First-principles data

| compound | space group | system | functional | remark | γ_surf [J/m^2] | expt. |
|---|---|---|---|---|---|---|
| (0 1 0) lanthanum orthoantimonate surface | Pbcn, No. 60 | 6.5 Å film | r²SCAN | - | 1.0 | - |
| (1 1 0) ordered Mg0.8Zn0.2O surface | I4/m, No. 87 | 18.9 Å film | GGA-PBEsol | - | 1.7 | - |
| TaNiAl2 | I-4m2 | (100) surface, 7.5 Å film | SevenNet-l3i5 (machine-learned potential) | - | 1.8 | - |
| cesium hexaiodostannate(IV) | Fm-3m, No. 225 | (1 1 1) surface plane, 13.3 Å film | PET-OMAD-S (machine-learned potential) | - | 0.0 | - |
| (11-20) LiSbTe2 surface | R-3m, No. 166 | 6.4 Å film | GGA-PBEsol | - | 0.5 | - |
| RuCoGeSi | P21 | (100) surface, 13.9 Å film | LDA | doubtful: it includes the strain energy of another functional's geometry | 2.3 | - |
| (11-20) ordered In0.5Ga0.5P surface | P3m1, No. 156 | 6.1 Å film | PET-OMAD-S (machine-learned potential) | - | 0.7 | - |
| (11-20) ordered HgS0.5Te0.5 surface | R3m, No. 160 | 8.8 Å film | AM05 | - | 0.2 | - |
| (1 1 0) Cs2NiO2 surface | I4/mmm, No. 139 | 6.2 Å film | GGA-PBEsol | - | 0.1 | - |
| (1 1 0) dimagnesium silicide surface | Fm-3m, No. 225 | 6.7 Å film | SCAN | doubtful: it includes the strain energy of another functional's geometry | 1.0 | - |
| (0 0 1) CrB-type calcium monosilicide surface | Cmcm, No. 63 | 9.7 Å film | GGA-PBEsol | - | 0.9 | - |
| (0 0 1) sodium thallide surface | Fd-3m, No. 227 | 13.4 Å film | r2SCAN+SOC | doubtful: it includes the strain energy of another functional's geometry | 0.4 | - |
| TiVGe4 | F222 | (110) surface, 4.3 Å film | LDA | doubtful: it includes the strain energy of another functional's geometry | 1.3 | - |
| (11-20) lithium zinc antimonide surface | P63mc, No. 186 | 8.7 Å film | PET-OMAD-S (machine-learned potential) | - | 0.6 | - |
| (11-20) ordered InP0.6Sb0.4 surface | R3m, No. 160 | 4.3 Å film | r²SCAN | - | 0.4 | - |
| (1 1 0) zinc-blende boron monophosphide surface | - | 11.2 Å film | GGA-PBEsol | - | 2.2 | - |
| (0 1 0) ordered PdGe0.5Si0.5 surface | P21/m, No. 11 | 6.9 Å film | GGA-PBE | doubtful: it includes the strain energy of another functional's geometry | 1.2 | - |
| (11-20) ZnCd2Se2Te surface | P3m1, No. 156 | 8.8 Å film | Stillinger-Weber (force field) | - | 0.8 | - |
| (1 0 0) NiCu surface | C2/m, No. 12 | 13.6 Å film | GGA-PBEsol | - | 2.4 | - |
| (10-11) Cu4Al surface | R-3m, No. 166 | 9.0 Å film | r²SCAN | doubtful: it includes the strain energy of another functional's geometry | 1.4 | - |
| Sb2SeTe2 | Cm | (010) surface, 6.3 Å film | RPBE+D3 | doubtful: it includes the strain energy of another functional's geometry | 0.6 | - |
| (1 0 0) WMo2 surface | Fmmm, No. 69 | 6.3 Å film | GGA-PBE | doubtful: it includes the strain energy of another functional's geometry | 3.5 | - |
| Ga2CS | R3m | (11-20) surface, 7.0 Å film | PW91 | doubtful: it includes the strain energy of another functional's geometry | 1.0 | - |
| (1 1 0) TaWO4 surface | I41md, No. 109 | 4.9 Å film | GGA-PBEsol | - | 1.6 | - |
| (0 0 1) titanium mononitride surface | - | 6.4 Å film | RPBE | doubtful: it includes the strain energy of another functional's geometry | 1.0 | - |
| (1 1 0) beta-lithium aluminide surface | Fd-3m, No. 227 | 11.2 Å film | r2SCAN+D3(BJ) | - | 1.0 | - |
| (10-10) PdAuSn2 surface | P-3m1, No. 164 | 3.7 Å film | GGA-PBE | - | 0.6 | - |
| akimotoite (MgSiO3) | R-3 | (0001) surface, 18.3 Å film | TPSS | doubtful: it includes the strain energy of another functional's geometry | 1.0 | - |
| RuNi | R-3m | (11-20) surface, 9.1 Å film | r²SCAN | - | 2.8 | - |
| (1 0 0) PbFCl-type BaFCl surface | - | 4.4 Å film | GGA-PBE | - | 0.3 | - |
| (1 1 0) gallium(III) arsenide surface | - | 16.0 Å film | AM05 | - | 0.7 | surface energy = 0.86 J/m² (zinc-blende, (110) face) |
| (1 1 0) ordered Cs0.5Na0.5Au surface | P4/mmm, No. 123 | 5.6 Å film | GGA-PBE | - | 0.2 | - |